First-principles data

r2SCAN run on hexagonal sodium silver indium oxide NaAgIn2O4 (space group P63/mmc, no. 194) finished: crystal density = 6.51 g/cm3, formation energy with respect to competing phases = 0 meV/atom, E_coh = 4.07 eV atom⁻¹
r2SCAN run on tetragonal strontium mercury aluminum oxide Sr4HgAl6O14 (space group I-42m, no. 121) finished: crystal density = 3.75 g/cm3, E_coh = 5.78 eV atom⁻¹
r2SCAN run on Cs7GaAs2 (space group Immm) finished: crystal density = 2.59 g/cm3, formation energy with respect to competing phases = 45 meV/atom, E_coh = 1.68 eV atom⁻¹, density of states at the Fermi level = 0.55 per eV per atom
r2SCAN run on rhombohedral iron oxide Fe5O8 (space group R-3m, no. 166) finished: crystal density = 4.85 g/cm3, formation energy with respect to competing phases = 76 meV/atom, E_coh = 5.09 eV atom⁻¹, density of states at the Fermi level = 0.08 per eV per atom
r²SCAN+rVV10 run on W2Ir3B5 (space group Amm2) finished: crystal density = 15.42 g/cm3, formation energy with respect to competing phases = 168 meV/atom, E_coh = 7.32 eV atom⁻¹, density of states at the Fermi level = 0.18 per eV per atom
r2SCAN run on orthorhombic Ba3Ni2Ge2H3F (space group Imm2, no. 44) finished: crystal density = 5.21 g/cm3, formation energy with respect to competing phases = 37 meV/atom, E_coh = 3.86 eV atom⁻¹, density of states at the Fermi level = 0.21 per eV per atom
r2SCAN run on monoclinic Ba2Te7O16 (space group Cm, no. 8) finished: crystal density = 4.83 g/cm3, formation energy with respect to competing phases = 109 meV/atom, E_coh = 4.01 eV atom⁻¹
r2SCAN run on cubic intermetallic MnAu7 (space group Fm-3m, no. 225) finished: crystal density = 17.13 g/cm3, formation energy with respect to competing phases = 43 meV/atom, E_coh = 3.48 eV atom⁻¹